1. amorphous InGaZnO4, O atom (bonded to 2 Ga and 1 Zn at 1.82 to 1.94 Å), defect-free, quenched sample 7: HSE06 on r²SCAN geometries (remark: such values missed their lab check; a learned potential made the glass) ¹⁷O NMR quadrupolar coupling parameter C_Q 3.93 MHz